Calculated properties

We ran r2SCAN+rVV10 on rescaled rev-vdW-DF2 geometries on Si-terminated IrSi(011) with subsurface interstitial F (lattice setting b < a < c, 1.3 × 10¹⁴ F atoms/cm², most stable site at depth ≤ 2.15 Å) (remark: the same calculation in rev-vdW-DF2 missed its lab check on pure metals; a host atom moved far off its site) and found that its E$_{abs}$ of F (gas ref. HF − 0.5 H$_{2}$, exothermic negative) is 2.37 eV and its ΔE relative to on-surface F is 4.20 eV.
When interstitial Si in the subsurface region of the Al-terminated γ-TiAl (110) surface (indices of the four-atom cell, 1.5 Si atoms/nm², most stable site up to 2.15 Å deep) is calculated with r2SCAN+rVV10 on rescaled rev-vdW-DF2 geometries (remark: the same calculation in rev-vdW-DF2 missed its lab check on pure metals; the slab may have a lower magnetic state; a whole plane shifted sideways, so it may depend on the slab's size; metastable, as a structure with a displaced host atom lies over 1 eV lower), the absorption energy (Si taken from solid Si, negative if exothermic) is 2.23 eV.
We ran RPBE on rescaled rev-vdW-DF2 geometries on subsurface interstitial B under the Si/Ti-terminated C54-TiSi2(131) surface (axes a < b < c, 1.4 B atoms/nm², most stable site 2.15 to 4.3 Å deep) (remark: the same calculation in rev-vdW-DF2 missed its lab check on pure metals) and found that its absorption energy of B relative to BH$_{3}$(g) − 3/2 H$_{2}$(g) (negative = exothermic) is -0.28 eV and its ΔE relative to on-surface B is 0.28 eV.
We ran BEEF-vdW on rescaled rev-vdW-DF2 geometries on interstitial C in the subsurface region of the Ni-terminated δ-Ni$_{2}$Si (100) surface (cell axes with b < a < c, 1.9 C/nm², most stable site 2.15–4.3 Å below the surface) (remark: the same calculation in rev-vdW-DF2 missed its lab check on pure metals; the clean slab may be magnetic) and found that its C absorption energy relative to CH$_{4}$(g) − 2 H$_{2}$(g) (negative if exothermic) is 3.85 eV.
When Al-terminated NiAl(100) with subsurface interstitial F (1.5 F nm⁻², minimum-energy site for 2.15 Å ≤ depth ≤ 4.3 Å) is calculated with rev-vdW-DF2 (remark: this method missed its lab check on pure metals; the clean slab may be magnetic), the E$_{abs}$ of F (gas ref. HF − 0.5 H$_{2}$, exothermic negative) is 2.57 eV.
When boron interstitial in the subsurface region of Rh(100) (1.7 B nm⁻², minimum-energy site for 2.15 Å ≤ depth ≤ 4.3 Å) is calculated with BEEF-vdW on rescaled rev-vdW-DF2 geometries (remark: the same calculation in rev-vdW-DF2 missed its lab check on pure metals), the absorption energy of B relative to BH$_{3}$(g) − 3/2 H$_{2}$(g) (negative = exothermic) is -1.17 eV and the ΔE relative to on-surface B is 0.87 eV.